First-principles data

1. cubic MgTaCo$_2$ in Fm$\bar{3}$m, No. 225: GGA-PBEsol bulk modulus B 181 GPa
2. triclinic Li$_2$AlGaSSe$_3$ in P1, No. 1: MACE-MPA-0 (machine-learned potential) heat of formation -1.04 eV/atom
3. trigonal V$_5$TaSiC$_3$ in P3m1, No. 156: LDA net spin moment 0.04 μB per atom
4. Zn2LaBiO6 in R-3, +3.6% shear strain between [11-20] and [1-100]: N12 (remark: doubtful) reciprocal of the direction-averaged inverse hole effective mass 1.709 mₑ
5. rhombohedral B$_5$SbAs$_4$ in R3m, No. 160: SCAN volume 14.5 A^3/atom
6. trigonal Hf$_2$SnS$_4$Se$_2$ in P3m1, No. 156, -0.75% biaxial strain parallel to (0001): r²SCAN+D3(BJ) onset energy of strong light absorption (abs. coeff. 10/μm) 2.120 eV, optical reflectivity at a wavelength of 589 nm 34.27 %, refractive index n (λ = 589 nm) 3.768, extinction coefficient k at 589 nm 0.441, refractive index n (λ = 193 nm) 2.584, extinction coefficient k at 193 nm 1.847
7. Ti$_2$MoS$_6$, isolated sheet, in the unit cell of W$_2$MoS$_6$: r²SCAN E$_{vac}$ − E$_F$ 6.03 eV
8. WAlO4 in C2/m: DD-r²SCANH calculated minimum direct band gap 2.765 eV
9. rhombohedral sodium bismuth titanate in R3, No. 146: r²SCAN unit-cell edge length a 5.465 Å, lattice parameter c 13.62 Å, crystal density 5.991 g/cm^3, average nearest-neighbor distance 1.973 Å, shortest Bi nearest-neighbour distance 2.311 Å, distance from bismuth to the furthest atom in its first coordination sphere 2.444 Å [lab value: Na0.5Bi0.5TiO3 (alloy, rhombohedral perovskite, R3c): density 6.01 g/cm³ (ceramic, X-ray density, powder XRD Rietveld)]
10. Co3Cu7 in Cm: GGA-PBEsol heat of formation 0.10 eV/atom
11. tetragonal CaPr$_2$Sc$_2$O$_7$ in I4/mmm, No. 139: MACE-MPA-0 (machine-learned potential) volume 14.2 A^3/atom
12. CdHfF6 in P4/mmm: SevenNet-0+D3(BJ) (machine-learned potential) volume 20.9 A^3/atom